Calculated properties

According to transition-state theory on optB88-vdW//r²SCAN+rVV10, H2O adsorbed on a full inhibitor layer of HCOOH (bound by HCOOH + OH* → CHO2* + H2O; 6.7 per nm²) on amorphous HfO2 surface with an OH density of 6.7 nm⁻² (1.19 nm² cell, gas at 10 Pa) (remark: r2SCAN+rVV10 missed its lab check on layers' densities and losses; one patch of a glass that a learned potential made) has a log10 of the equilibrium fractional coverage by the intact molecule, ignoring reactions (250 °C) of -6.3.